First-principles data

[HSE06+D3] In4Ga2Se5S (space group P3m1), at 8 gigapascals: electron band mass = 0.32 m_e
[WC] C12H30I4N2 (space group C2/m), at 3 gigapascals: electron band mass = 1.23 m_e
[GGA-PBEsol] Ag4CuAuTa2Te8 (space group I-4m2) (remark: doubtful): electron band mass = 1.03 m_e
[r2SCAN meta-GGA] Rb2PbBr2I2 (space group I4/mmm): electron band mass = 0.27 m_e
[rVV10] C11H8BrN3O (space group P-1), at 3 gigapascals (remark: doubtful): electron band mass = 2.43 m_e
[HSE06+D3(BJ)] C16H10CdN4O2 (space group P-1): electron band mass = 6.13 m_e
[r2SCAN meta-GGA] InAs2Al2P5 (space group C2221) (remark: doubtful): electron band mass = 0.11 m_e
[HISS] AgHF2 (space group P6_3/mmc), (0001) plane strained biaxially by +2.4%, remaining dimensions unchanged: electron band mass = 0.62 m_e